Simulation summary

HfZrO4 (space group Pc), interstitial O next to interstitial O, polar orthorhombic phase, Hf and Zr in alternate (001) planes, charge +2, at a 3-fold site of O, C1 symmetry, local vibrational mode: the highest of 3, mainly a stretch of O-O / HSE06 at r²SCAN's lattice (remark: its lab check passed, but had no case like this; the structure may be metastable in r2SCAN) / harmonic vibrational frequency (96-site supercell, single k-point): 1039 cm^-1
orthorhombic Ag2Ca (space group Imma, No. 74) / r²SCAN + spin-orbit coupling (remark: not checked against measurements) / aa component of the squared intraband plasma frequency, (ħω_p,aa)²: 34.2 eV² / (ħω_p,b)²: 22.4 eV² / c-axis Drude plasma energy squared: 25.5 eV²
electron-induced ion-pair dissociation of gaseous Mn(SiH3)(CO)5 into CO⁺ and Mn(SiH3)(CO)4⁻ / r²SCAN-D4//ωB97X-D3(BJ) (remark: not checked against measurements) / thermochemical threshold at 0 K: 13.06 eV
monoclinic ZnGaInO4 (space group P2/m, No. 10), zinc–vacancy complex (Zn_Ga–V_O), Ga and Zn ordered in rows, charge 0, spin 1/2, on the O site with 2 Ga and 2 Zn at a mean 1.99 Å, about Cs symmetry, nucleus: In with 6 O at 2.15 to 2.21 Å, 3.57 Å from the atom with the most spin, mean of 2 alike / PBEsol on HSE06 geometries (remark: this charge is never the stable one) / e²Qq/h of ¹¹⁵In: 136 MHz / net unpaired spin inside the atomic Voronoi polyhedron: 0.004 electrons
thermal ALD of CoSi on Co/Si-terminated CoSi(100) from CoCp2, then SiH4, then H2, doses: 10 Pa for 2 s then 100 Pa for 10 s then 100 Pa for 10 s, with 5 s purges / a mean-field microkinetic model on optB88-vdW//rev-vdW-DF2 (worse than guessing on published processes) (remark: this model missed its lab check; growth from the precursor alone may be false; the model has no sink for the precursor's carbon, so any that stays limits growth; self-limited growth, off the film's composition, with solid SiC favoured) / net Co GPC at 300 °C: 0.61 atoms/nm² / net Si GPC at 300 °C: 1.2 atoms/nm²
gas-phase ion-pair formation e⁻ + Pt(C2Me2)(CO)2 → Pt(C2Me2)(CO)⁻ + CO⁺ + e⁻, C2Me2: 2-butyne / r²SCAN-D4//ωB97X-D3(BJ) (remark: not checked against measurements) / thermochemical threshold at 0 K: 14.54 eV
interstitial O in amorphous In-Ga-Zn oxide (In:Ga:Zn = 3:1:2), at a site where it rests at charge 0 as a peroxide ion, with O bonded to Ga at 1.86 Å, In at 2.27 Å, and O bonded to Zn at 2.02 Å, In at 2.32 Å / HSE06 (relaxed in HSE06) (remark: a learned potential made the glass; not checked against measurements, and a related check on crystals missed; the RPA puts such levels lower in energy; one site in one model) / (2-/0) transition level below the conduction band: 0.61 eV
Br/InP(110) with 12.2 Br atoms nm⁻² adsorbed on the originally clean surface, removal of one surface atom as InBr2(g), simulation cell with a 1.47 nm² cross-section parallel to the surface / HSE06//r²SCAN+rVV10 (remark: not checked against measurements; a rebuilt layer, which a real surface needn't reach; an upper bound) / energy required for removal at the least strongly held site found, any ligands being taken from the surface: 2.48 eV
TiN(111), with a full layer of F in the places of the next N, band of the symmetric Ti-F stretch of F bonded to three Ti (the higher in wavenumber of 2 such; one mode per cell), 0.9 nm² cell / rev-vdW-DF2 (remark: an idealized termination) / mean bond distance of the stretching bonds: 2.140 Å
amorphous In-Ga mixed oxide with a molar In-to-Ga ratio of 1:1, hydroxyl's H at an O vacancy holding two H (charge +2) / r2SCAN meta-GGA (remark: such values missed their lab check, which had only other elements; a learned potential made the glass; some sites aren't minima in HSE06) / site-averaged ²H NMR quadrupolar coupling magnitude C_Q (8 sites): 0.241 MHz / min. absolute ²H QCC (C_Q, 8 sites): 0.190 MHz / upper end of the range of ²H C_Q magnitudes at 8 sites: 0.283 MHz / ²H NQCC (C_Q) magnitude scatter (1σ, N = 8 sites): 0.034 MHz
gaseous NbCl4(OtBu), name: (tert-butoxo)tetrachloroniobium / G0W0@ωB97X-D3(BJ)//ωB97X-D3(BJ) (remark: not checked against measurements) / BE of occupied level 19 (levels counted from the highest, degeneracies grouped): 23.4 eV / BE of occupied level 20 (levels counted from the highest, degeneracies grouped): 24.3 eV / BE of occupied level 21 (levels counted from the highest, degeneracies grouped): 25.0 eV / BE of occupied level 22 (levels counted from the highest, degeneracies grouped): 25.9 eV / BE of occupied level 23 (levels counted from the highest, degeneracies grouped): 31.5 eV
Cu at the Σ9 (114)[1-10] symmetric tilt grain boundary in bcc W, substituting for W, 4.69 solute atoms per nm² / PBEsol + spin-orbit coupling + Landauer transport (remark: the same calculation in r2SCAN missed its lab check on pure metals' clean boundaries; the functionals differ widely on the added resistance; may not be converged) / impurity-induced excess boundary resistance (resistance × area): 0.25 fΩ m² / resistance-area product: 1.85 fΩ m² / R̄: 59.9 % / Landauer–Büttiker conductance per unit area: 0.3240 ×10¹⁵ S/m²